First-principles data

SnMg3I4 in P2_1/m was studied in r2SCAN+rVV10 (remark: the crystal is unstable), where its energy to give off solid I equals 0.84 eV per I atom.
Within rev-vdW-DF2, Ta3Cs2I6Cl3 in R-3 (remark: the crystal is unstable) is found to have an energy to give off solid I of 0.52 eV per I atom.
Within rev-vdW-DF2, Ta3Cs2I9 in C2/m (remark: the crystal is unstable) is found to have an energy to give off solid I of 0.62 eV per I atom.
Within r2SCAN, cubic TiCs2I6 (species: I, start: crystal) is found to have an energy to give off solid I of 0.68 eV per I atom and a mass that the first step gives off as I of 11.8 %.